{"formula": "gaseous ScCl3(NCMe)⁻", "case": "doublet, anion of: (acetonitrile)trichloroscandium", "xc": "ωB97X-D3(BJ)", "distance from central Sc to ligand Cl [Å]": 2.357, "internuclear separation R(Sc–N) [Å]": 2.028, "smallest chlorine–scandium–chlorine angle [deg]": 109, "θ_max(Cl–Sc–Cl) [deg]": 112, "narrowest Cl–Sc–N angle [deg]": 108, "widest angle at scandium between Sc–Cl and Sc–N bonds [deg]": 109}
{"formula": "bare RuAl(110)", "case": "Si atom (bonded to O and 3 C) of intact adsorbed SiMe3(OH), coverage 1.00 per nm²", "xc": "r2SCAN on r2SCAN+rVV10 geometries", "initial-state Bader charge of Si (no core hole) [e]": 2.89}
{"formula": "bare (110) face of tungsten", "case": "reaction [C4H10O3P]H* + HfCp2Me2 → [C4H10O3P]Hf(C5H5)2Me* + CH4 (HfCp2Me2 = bis(cyclopentadienyl)dimethylhafnium) at a full inhibitor layer of butylphosphonic acid (bound by BuPO3H2 → PC4H10O3* + ½ H2; 5.4 per nm²), 1.48 nm² cell", "xc": "rev-vdW-DF2//r2SCAN+rVV10", "remark": "not checked against measurements; from a constrained structure, not a true saddle", "apparent barrier (transition state vs. separated reactants) [eV]": 4.71, "activation energy from the adsorbed state [eV]": 5.24}
{"formula": "single Li atom on free-standing ML 1H-WS2 with one empty S column", "xc": "RPBE on r2SCAN+rVV10 geometries", "remark": "not checked against measurements; the path crosses beside the opening", "activation energy for penetration of the sheet from the site where it lands [eV]": 5.08}
{"formula": "amorphous InGaZnO4 (cooled at 270 K/ps)", "case": "Ga atom (with a share of the trapped electrons; neighbours O at 1.86, 1.91 and 2.17 Å; nearest metal Ga at 2.53 Å; 2.53 Å from the defect) at interstitial H (charge -1; as a hydroxyl; nearest metals Zn at 2.4 Å, Zn at 2.5 Å, Ga at 2.5 Å, Zn at 2.9 Å and Zn at 3.1 Å)", "xc": "HSE06 on r2SCAN geometries", "remark": "such values missed their lab check; a learned potential made the glass; metals trap two of the electrons, and in HSE06 such forms are almost never as stable as charge +1", "gallium-71 quadrupolar coupling C_Q [MHz]": 37.9, "quadrupolar asymmetry parameter ηQ": 0.84}
{"formula": "the aqueous cleavage of the Si-Si bond of SiH(SiH3)(OH)-SiH3 (a cluster model of silicon) by F⁻", "case": "3 further explicit waters, etchant at 1 mol/L, associative path", "xc": "LC-ωPBE-D3(BJ)/SMD//B3LYP-D4", "remark": "this method missed its lab check; in ωB97M-V/SMD it lies below a neighboring minimum, so is no barrier from that side", "Gibbs free energy of TS3 (H transfer) relative to the separated reactants at 25 °C [kJ/mol]": 65.9}
{"formula": "the reaction CH3NH2* → CH3NH* + H* on Al/Rh-terminated RhAl(110)", "xc": "harmonic transition-state theory on RPBE//rev-vdW-DF2", "decadic logarithm of the forward rate coefficient in s⁻¹ at 200 °C": 2.5, "decadic logarithm of the forward rate coefficient in s⁻¹ at 300 °C": 4.3, "decadic logarithm of the forward rate coefficient in s⁻¹ at 400 °C": 5.6, "log10 of the reverse rate constant in s⁻¹ at 300 °C, per site at unit coverages": 5.1, "log10 of the reaction probability per gas-surface collision at 300 °C": -8.6}
{"formula": "periodic (110) heterostructure of rutile-structured TiO2 and HfO2", "case": "3 and 1 cation planes in turn, stress-free, space group Pm, the ideal rutile cell's axes a ≤ b", "xc": "r2SCAN+rVV10", "remark": "not checked against measurements; the rutile cell can't hold a distortion that may lower it", "cell parameter a [Å]": 4.668, "b-axis lattice constant [Å]": 4.668, "c lattice parameter [Å]": 3.035, "volume per formula unit [Å3]": 33.05, "largest departure of a unit-cell angle from 90° [deg]": 1.2}
{"formula": "reaction Al(N(CH3)2)(EtCp)* → Al(EtCp)* + N(CH3)2* on Al/Ir-terminated IrAl(110)", "xc": "harmonic transition-state theory on rev-vdW-DF2", "remark": "this method missed its lab check on barriers; the barrier may be far too high, as the path may not begin at the reactant's lowest pose", "decadic logarithm of the forward rate coefficient in s⁻¹ at 200 °C": 1.5, "decadic logarithm of the forward rate coefficient in s⁻¹ at 300 °C": 3.6, "decadic logarithm of the forward rate coefficient in s⁻¹ at 400 °C": 5.0, "log10 of the reverse rate constant in s⁻¹ at 300 °C, per site at unit coverages": 6.4}
{"formula": "gas-phase reaction HfI4 + cyclo[NHSiH2NHSiH2] → Hf(NHSiH2NHSiH2I)I3", "case": "second reactant: a molecular model of a silazane ring of two Si; surface modeled: silicon nitride", "xc": "r2SCAN-D4//ωB97X-D3(BJ)", "remark": "not checked against measurements; a structure keeps a stray imaginary mode", "activation enthalpy ΔH‡ at 298 K for the singlet pathway from isolated reactants [kJ/mol]": -7.5}
{"formula": "originally bare AlN(10-10) in which 3.2 N per nm² were replaced by 3 Cl apiece", "case": "reaction N(surface) + 3/2 Cl2(g) → 3 Cl(surface) + 1/2 N2(g), 0.93 nm² cell", "xc": "rev-vdW-DF2//r2SCAN+rVV10", "remark": "not checked against measurements", "average ΔE of reaction over the coverage range from zero to the present coverage [eV]": -5.72}
{"formula": "amorphous SiC:H dielectric whose H atomic fraction is 42% (represented by Si40C44H60)", "case": "reaction Si-C + HF → Si-F + H-C of one molecule with one Si-C bond, at one 1.92 Å bond picked as typical, with the attacked Si bonded to 4 C, and the leaving C to 2 H and 2 Si at angles of 103°, 109° and 120° to the bond", "xc": "PBE0-D3(BJ) on r2SCAN+rVV10 geometries", "remark": "barely checked against measurements; the glass is a bond-switching model; probably about 0.2 eV too low, to judge by coupled cluster on molecules; the highest of 2 saddles", "transition-state energy relative to the gas-phase molecule and pristine glass [eV]": 2.13, "energy barrier relative to the most stable pre-reaction complex at the bond [eV]": 1.65}
{"formula": "the aqueous oxidation of the Ge-Si bond of GeH(GeH3)2-SiH3 (a cluster model of SiGe) by H2O2", "case": "3 further explicit waters, etchant at 1 mol/L, multistep oxidation", "xc": "ωB97M-V/SMD//B3LYP-D4", "remark": "this method missed its lab check; ωB97M-V's barriers for Ge and SiGe are far above those from measured etch rates", "gas-phase electronic energy component of the Gibbs free energy of activation at 25 °C [kJ/mol]": 53.0, "implicit solvation contribution to the free energy barrier at 25 °C [kJ/mol]": 22.9, "ΔZPE term of the free-energy barrier ΔG‡ at 25 °C [kJ/mol]": -0.6, "thermal enthalpy correction to ΔG‡ (excluding ZPE) at 25 °C [kJ/mol]": -3.5, "-TΔS term in the Gibbs free energy barrier at 25 °C [kJ/mol]": 59.8}
{"formula": "hydroxylated monoclinic ZrO2 (-111) surface with a bridging OH density of 4.5 nm⁻²", "case": "reaction O-H* + MoO2Cl2 → O-MoO2Cl* + HCl at a full inhibitor layer of aniline (bound by aniline + OH* → C6H6N* + H2O; 2.3 per nm²), 1.33 nm² cell, gas at 10 Pa", "xc": "transition-state theory on HSE06-D3(BJ)//r2SCAN+rVV10", "remark": "not checked against measurements; from a constrained structure, not a true saddle; the products lie above the transition state; with estimated vibrations", "Arrhenius activation energy for reaction from the adsorbed state (400 °C) [eV]": 1.65, "common logarithm of the forward reaction rate coefficient (per second, from the adsorbed state) at 400 °C": 0.9, "log10 of the reaction probability per impingement at T = 400 °C": -1.1}
{"formula": "amorphous TiO2 with 4.1 OH per nm²", "case": "reaction C3H9Si* + H2O → C3H10OSi + H* at a full inhibitor layer of (dimethylamino)trimethylsilane (bound by SiMe3(NMe2) + H* → SiC3H9* + C2H7N; 3.4 per nm²), 1.46 nm² cell, gas at 10 Pa", "xc": "transition-state theory on HSE06-D3(BJ)//r2SCAN+rVV10", "remark": "r2SCAN+rVV10 missed its lab check on layers' densities and losses; one patch of a glass that a learned potential made; with estimated vibrations", "common logarithm of the forward reaction rate coefficient (per second, from the adsorbed state) at 250 °C": -0.4}
{"formula": "cubic Y2O3", "case": "Er_Y center, on the 24d site with 6 O neighbours at a mean 2.28 Å, with the pure elements as reservoirs", "xc": "hybrid DFT (HSE06)", "remark": "a hybrid suits this metal reservoir poorly; the guest's 4f shell is frozen; not checked against measurements", "energy of defect formation with the Fermi level at the gap centre [eV]": 0.19, "stable charge state q at midgap EF [e]": 0.00, "E_form at the VBM (q = 0) [eV]": 0.19}